Simulation summary

Al3 Fe1 Lu2 in R-3m, No. 166 by r²SCAN+rVV10 -> volume 18.2 Å³ per atom
ordered CoGe0.25Si0.75 in R3, No. 146 by GFN1-xTB (tight binding) -> volume 11.6 Å³ per atom